Q: What does r²SCAN+rVV10 give for the reaction HfCl4 → HfCl3* + Cl* at a full inhibitor layer of (dimethylamino)trimethylsilane (bound by SiMe3(NMe2) → SiC5H14N* + ½ H2; 2.0 per nm²), less one molecule per cell, on clean Rh(111) surface (slab cell with a surface area of 0.99 nm²) (remark: r2SCAN+rVV10's magnetism here may be an artefact)?
A: The reacting Hf···Cl separation at the transition state is 3.10 Å, the reacting Hf···Rh separation at the transition state is 2.63 Å and the reacting Cl···Rh separation at the transition state is 3.48 Å.

Task: estimate the r²SCAN+rVV10 result for the reaction HfCl4 → HfCl3* + Cl* at a full inhibitor layer of pinacolborane (bound by HBpin → BC6H12O2* + ½ H2; 2.7 per nm²), less one molecule per cell, on bare Cu(111) (1.48 nm² cell) (remark: an unconfirmed saddle; the inhibitors move aside, over an unknown barrier).
Answer: reacting Hf···Cl separation at the transition state 3.20 Å and reacting Cl···Cu separation at the transition state 2.37 Å

Q: What does r²SCAN+rVV10 give for the reaction HfCl4 → HfCl3* + Cl* at a full inhibitor layer of aniline (bound by aniline → C6H6N* + H*; 2.7 per nm²) on bare a-Al2O3 (slab cell with a surface area of 1.11 nm²) (remark: one patch of a glass that a learned potential made)?
A: The reacting Hf···Cl separation at the transition state is 3.18 Å, the reacting Hf···O separation at the transition state is 2.62 Å and the reacting Cl···Al separation at the transition state is 2.72 Å.

Q: What does r²SCAN+rVV10 give for the reaction HfCl4 → HfCl3* + Cl* at a full inhibitor layer of (dimethylamino)trimethylsilane (bound by SiMe3(NMe2) → SiC3H9* + C2H6N*; 1.2 per nm²), less one molecule per cell, on W(110) + (2×1)-O(3-fold hollow) at θ = 1/2 (slab cell with a surface area of 1.70 nm²)?
A: The reacting Hf···Cl separation at the transition state is 2.65 Å, the reacting Hf···O separation at the transition state is 2.16 Å and the reacting Cl···W separation at the transition state is 2.86 Å.

Task: estimate the r²SCAN+rVV10 result for the reaction HfCl4 → HfCl3* + Cl* at a full inhibitor layer of aniline (bound by aniline → C6H6N* + H*; 1.7 per nm²) on clean RuO2 (110) facet (slab cell with a surface area of 1.18 nm²) (remark: an unconfirmed saddle; r2SCAN+rVV10's magnetism here may be an artefact; the inhibitors move aside, over an unknown barrier).
Answer: reacting Hf···Cl separation at the transition state 2.93 Å and reacting Cl···Ru separation at the transition state 2.51 Å

Q: What does r²SCAN+rVV10 give for the reaction HfCl4 → HfCl3* + Cl* at a full inhibitor layer of pyridine (bound by pyridine → C5H4N* + ½ H2; 4.2 per nm²), less one molecule per cell, on clean Pt(111) surface (slab cell with a surface area of 1.67 nm²) (remark: the inhibitors move aside, over an unknown barrier)?
A: The reacting Hf···Cl separation at the transition state is 3.17 Å and the reacting Cl···Pt separation at the transition state is 2.49 Å.